DFT results

Compound	System	Functional	Remark	Shortest bond length Zn-O [Å]	Longest bond length Zn-O [Å]	Bond length Zn-S (to the adsorbate) [Å]
a-InGaZnO$_4$ (6.9 OH/nm²)	surface Zn atom (bonded to 3 O, and to S of the adsorbate; 3.3 Å below the adsorbate-free surface's top heavy atom) beside reacted H2S (split into SH (on Zn) and H (on O)), coverage = 0.86/nm2	r2SCAN+rVV10	one small patch, and a learned potential made the glass; the surface is metastable, as it has a lower form; other products may be lower	1.91	2.18	2.28